Calculated properties

1. wurtzite aluminum nitride (P63mc, no. 186), Be-Zr pair (Be_Al–Zr_Al), charge +1, spin 1/2, about C1 symmetry, nucleus: Be with 3 N at 1.68 to 1.72 Å, part of the defect, 2.61 Å from the atom with the most spin: HSE ⁹Be hyperfine tensor principal value of least absolute size -0.03 MHz, principal ⁹Be hyperfine coupling of middle magnitude 1.65 MHz, largest-magnitude principal ⁹Be hyperfine value 1.71 MHz
2. h-boron nitride, Be on the B site, at the measured lattice, charge 0, spin 1/2, about C2v symmetry, nucleus: Be with 3 N at 1.54 to 1.58 Å, part of the defect, 1.58 Å from the atom with the most spin: HSE ⁹Be hyperfine tensor principal value of least absolute size 2.22 MHz, principal ⁹Be hyperfine coupling of middle magnitude 4.60 MHz, largest-magnitude principal ⁹Be hyperfine value 5.08 MHz